First-principles data

Within GGA-PBEsol, Au substituting for Cu (site 2 of 2) in BaCu3O4 [Cmmm] (1 in 12) is found to have a spin polarisation of the electronic states near the Fermi level of 0.67 % and a maximum site-projected spin moment of 0.303 Bohr magnetons.

Germanium incorporated on the phosphorus sublattice (Ge_P) (site 1 of 2) in sodium yttrium pyrophosphate [P2_1, #4] (substituted fraction x = 1/8) was studied in HSE, where its lattice constant a equals 7.182 Å, its unit cell dimension b equals 5.346 Å, its lattice constant c equals 8.799 Å, its ⟨d$_{NN}$⟩ (dopant site, 4-fold coordination) equals 1.743 Å and its ΔV/V (per-atom volumes) equals 1.253 %.